Crystal	Symmetry	Case	Functional	Remark	Result
gaseous NiH(acac)	-	name: (acetylacetonato)hydridonickel	ωB97X-D3(BJ)	-	Ni partial atomic charge (Hirshfeld) 0.32 e; Hirshfeld charge q of the H atom bonded only to the central Ni -0.15 e; stockholder (Hirshfeld) charge of the coordinated acetylacetonate -0.17 e; Hirshfeld spin population ρ_spin(Ni) 1.73; Hirshfeld atomic spin population of the lone hydrogen atom on the central nickel 0.11; Hirshfeld spin population on the acetylacetonato ligand 0.17
exchange reaction H2O2 + [WO(O2)2(OH)(H2O)]⁻ ⇌ H2O + [WO(HO2)(O2)2(H2O)]⁻ in aq. solution	-	ligand, in any protonation state: peroxide	LC-ωPBE-D3(BJ)/SMD//B3LYP-D4 with no outer waters	not checked against measurements, and ωB97M-V/SMD's mean absolute error on binding constants is 8.1 log units; a structure keeps a stray imaginary mode	log K at 25 °C -1.7
isolated neutral Na–Tl diatomic system	-	pair energy minus the sum of the isolated-atom energies, lowest state found	scalar-relativistic PBE0	not checked against measurements; lacks spin-orbit coupling, which matters here	pair potential V(r) at r = 0.9 Å 181.1 eV; pair potential V(r) at r = 1 Å 118.1 eV; pair potential V(r) at r = 1.1 Å 76.51 eV; pair potential V(r) at r = 1.2 Å 50.05 eV; pair potential V(r) at r = 1.3 Å 33.24 eV; pair potential V(r) at r = 1.4 Å 22.45 eV
Rh(CH2CHCH2)(CO)2 adsorbed on the Rh(211) surface	-	-	r2SCAN+rVV10//rev-vdW-DF2	the same calculation in rev-vdW-DF2 missed its lab check on binding energies; the slab's lower magnetic state isn't used	adsorption Gibbs free energy ΔG_ads(T, p) at T = 200 °C and p = 10 Pa, harmonic approximation -3.51 eV; adsorption Gibbs free energy ΔG_ads(T, p) at T = 300 °C and p = 10 Pa, harmonic approximation -3.22 eV; adsorption Gibbs free energy ΔG_ads(T, p) at T = 400 °C and p = 10 Pa, harmonic approximation -2.93 eV
Cu (copper)	Fm-3m, #225	pair of substitutional titanium (replacing copper) and interstitial boron atoms, supercell of 108 sites, pair distance 2.14 Å, 4 shared host neighbours, B with 5 neighbouring Cu	r2SCAN	-	V_rel(pair) − ΣV_rel(isolated defects) 0.8 Å3; maximum displacement d_max of the host atoms 0.33 Å; net Bader charge of titanium 1.40 e; d_min(Ti-Cu) 2.52 Å; distance of the titanium atom from its nominal lattice position 0.14 Å; net Bader charge of boron -0.45 e
Chevrel-phase lanthanum molybdenum sulfide	-	cell and coordinates from the r²SCAN meta-GGA	PBEsol + Boltzmann transport with a constant mean free path	the same calculation in r2SCAN missed its lab check; so anisotropic that a polycrystal's value can lie far from the mean	ordinary Hall coefficient for B ∥ a and ωcτ ≪ 1 at 295 K (RH < 0 for electrons) 7.52 ×10⁻¹⁰ m³/C; initial slope dρ_H/dB of the ordinary Hall resistivity at 295 K for B ∥ c (negative if electron-like) 30.3 ×10⁻¹⁰ m³/C; direction-averaged ordinary low-field Hall coefficient RH at 295 K (negative for electrons) 15.1 ×10⁻¹⁰ m³/C
substrate-free ZrO2 film with a thickness of 3 cation layers, cut parallel to the (001) plane of the polar Pca21 crystal	-	polar axis ∥ c, adsorbate-free, P+ and P− faces refer to the as-cut slab	LDA on r2SCAN+rVV10 geometries	not checked against measurements	parent bulk phase energy with the monoclinic (P21/c) bulk set to zero 40.1 meV per cation
amorphous gallium-zinc oxide (5:1 Ga:Zn)	-	Ga atom (neighbours O at 1.85, 1.86, 1.86 and 1.87 Å; nearest metal Ga at 3.11 Å; 1.67 Å from the defect) at an O vacancy (charge +1; the missing O was bonded to 2 Ga and 1 Zn; nearest metals Ga at 1.7 Å, Ga at 2.5 Å, Zn at 2.8 Å, Ga at 3.4 Å and Ga at 3.6 Å)	LAK on r2SCAN geometries	a learned potential made the glass; it may ionize in a larger cell; this form is never the stable one in HSE06	atomic s spin population ρs in the PAW sphere 0.012 electrons; p component of the local spin magnetization in the PAW sphere 0.007 electrons; d component of the site-projected spin magnetisation (PAW sphere) 0.000 electrons
gaseous Ir(OH2)	-	name: aquairidium	ωB97M-V//ωB97X-D3(BJ)	not checked against measurements; a ground state's spin is unsure	electron affinity (adiabatic, anion in loosely held pieces) 1.54 eV
Al(CH3CH(CH2)CH3)3 adsorbed on Al-terminated γ-TiAl(110)	-	-	RPBE//rev-vdW-DF2	the same calculation in rev-vdW-DF2 missed its lab check; some starts fell apart, so it may be short-lived	Ead (negative = bound) 0.53 eV; formation energy with Al(s), CH4(g) and H2(g) as reference states 10.18 eV
InP	F-43m	30° Shockley partial, Burgers vector 1/6⟨112⟩, line along ⟨110⟩, glide plane (111), core structure: glide set, with its core atoms paired along the line, dipole array with cores 20 Å apart	dielectric-dependent r2SCAN hybrid on r2SCAN geometries	not checked against measurements	average line energy of the In- and P-terminated dislocation cores, sum of core, elastic strain and fault terms 0.354 eV/Å
4H-SiC (space group P6₃mc) in which Ge replaces 2.78% of the C atoms (1.3×10²¹ cm⁻³)	-	ordered array of neutral impurities on quasi-cubic (k) sites, 4 nearest-neighbor Si, pure host's r2SCAN lattice, local symmetry 3m, spin-orbit coupling neglected	HSE06 on r2SCAN geometries	not checked against measurements; another form is close in energy, and other methods may prefer it	electron–dopant coupling strength (RMS matrix element × cell volume, Δk = 0.79 Å⁻¹, 0.40 eV from the CB edge) 6 eV Å³